Simulation summary

- LaNi2Cu9 (space group I41/amd): DFT-r2SCAN unscreened Drude plasma frequency ħω_p 3.42 eV, minimum Drude plasma frequency over polarization directions 3.29 eV, energy of the lowest plasmon mode 10.27 eV, −Re(ε)/Im(ε) at a wavelength of 633 nm 0.43, solar energy absorption of an opaque layer 34 %, visible light transmittance of a 10 nm film 24 %
- Pd<sub>4</sub>Cu<sub>3</sub>In<sub>2</sub> (space group C2/m): DFT-r2SCAN C<sub>abs</sub>/V of a small sphere in water (400–700 nm) 26 μm²/μm³, C<sub>abs</sub>/V of a small sphere in water (700–1350 nm) 4.6 μm²/μm³
- Tl2GaF8 (space group C2/m): DFT-r2SCAN thallium 6s density of states at the Fermi energy per eV per thallium atom 0.32, thallium 6p density of states at the Fermi energy per eV per thallium atom 0.024, gallium 4s density of states at the Fermi energy per eV per gallium atom 0.008, gallium 4p density of states at the Fermi energy per eV per gallium atom 0.022, fluorine 2p density of states at the Fermi energy per eV per fluorine atom 0.046
- rhombohedral NaCoC2O6 (space group R-3, rhombohedral): r2SCAN+U E<sub>hull</sub> 0.0 meV per atom, crystallographic density D<sub>x</sub> 3.46 g cm⁻³